Simulation summary

crystal & symmetry & method & result \\
\hline
Mo3Sb7 & Im-3m & OFR2 & formation energy -0.03 eV per atom \\
SrMn2O6 & P-31m & r²SCAN+U & lowest plasmon 5.41 eV \\